monoclinic dicesium lithium hexacyanochromate(III) (Cs2LiCr(CN)6) (P21/c) by r2SCAN meta-GGA => zz component of the Cs electric-field-gradient tensor in its principal axis system 2.34 ×10²¹ V/m², η of the EFG at Cs 0.76, modulus of the cesium nuclear quadrupole coupling e²Qq/h 0.194 MHz, highest Cs NQR frequency 0.039 MHz, zz component of the Li electric-field-gradient tensor in its principal axis system -0.017 ×10²¹ V/m², η of the EFG at Li 0.35
orthorhombic Tl3HCl4 (Pmn21) by r²SCAN+rVV10 => zz component of the H electric-field-gradient tensor in its principal axis system 0.61 ×10²¹ V/m², η of the EFG at H 0.00, modulus of the hydrogen nuclear quadrupole coupling e²Qq/h 0.042 MHz, highest H NQR frequency 0.032 MHz
hexagonal Y6IrSb2 (P-62m) by r²SCAN+rVV10 => zz component of the Sb electric-field-gradient tensor in its principal axis system -2.17 ×10²¹ V/m², η of the EFG at Sb 0.00, modulus of the antimony nuclear quadrupole coupling e²Qq/h 28.5 MHz, highest Sb NQR frequency 8.54 MHz
Rh2TaSn (I4/mmm) by r2SCAN meta-GGA => zz component of the Sn electric-field-gradient tensor in its principal axis system 10.4 ×10²¹ V/m², η of the EFG at Sn 0.00
rhombohedral Ni3Ga2Te2 (R-3m) by r2SCAN meta-GGA => zz component of the Ni electric-field-gradient tensor in its principal axis system -4.05 ×10²¹ V/m², η of the EFG at Ni 0.75, modulus of the nickel nuclear quadrupole coupling e²Qq/h 15.9 MHz, highest Ni NQR frequency 8.64 MHz
orthorhombic SrNiSn3 (Pmn21) by r2SCAN meta-GGA => zz component of the Sr electric-field-gradient tensor in its principal axis system -4.64 ×10²¹ V/m², η of the EFG at Sr 0.54, modulus of the strontium nuclear quadrupole coupling e²Qq/h 34.2 MHz, highest Sr NQR frequency 5.57 MHz, zz component of the Ni electric-field-gradient tensor in its principal axis system -3.68 ×10²¹ V/m², η of the EFG at Ni 0.37
Zn6Ga12Sn (R-3m) by r2SCAN meta-GGA => zz component of the Zn electric-field-gradient tensor in its principal axis system -1.11 ×10²¹ V/m², η of the EFG at Zn 0.45, modulus of the zinc nuclear quadrupole coupling e²Qq/h 3.28 MHz, highest Zn NQR frequency 0.949 MHz
monoclinic Li2Tl2PuS4 (C2/m) by r2SCAN meta-GGA => zz component of the Li electric-field-gradient tensor in its principal axis system 0.028 ×10²¹ V/m², η of the EFG at Li 0.90, modulus of the lithium nuclear quadrupole coupling e²Qq/h 0.027 MHz, highest Li NQR frequency 0.015 MHz, zz component of the Tl electric-field-gradient tensor in its principal axis system -5.27 ×10²¹ V/m², η of the EFG at Tl 0.06